Calculated properties

Task: estimate the HSEsol+SOC result for the (100) surface of Sr2BeP2 (Cmc21) (3.9 Å film).
Answer: theoretical band gap 2.1 eV

Task: estimate the HISS result for Hf3Ru3Ge2Si (P-62m, no. 189).
Answer: density of states within about 0.4 eV of the Fermi level 0.274 states/eV per atom

Q: What does BEEF-vdW give for Ti3Pt2Ni (P2_1/m, no. 11)?
A: The density of states within about 0.4 eV of the Fermi level is 0.988 states/eV per atom.

Task: estimate the HSE result for Rb2CuAuIBr5 (Fmm2, no. 42) (remark: doubtful: the cell and its end members may not have kept one structure).
Answer: energy of mixing from Rb2CuAuI6 and Rb2CuAuBr6 in the I4/mmm structure -3.046 meV/atom